DFT results

[r2SCAN+rVV10] Cu2Ni3Co in P3m1, (11-20) slab, slab thickness = 3.7 Å: DOS within ~0.2 eV of EF = 0.756 states/eV per atom, spin polarization P close to the Fermi level = -59.99 %, largest local spin magnetic moment μ_spin = 2.120 Bohr magnetons
[r2SCAN+SOC] Mg3Y3Pd2Au in P-62m: DOS within ~0.2 eV of EF = 0.779 states/eV per atom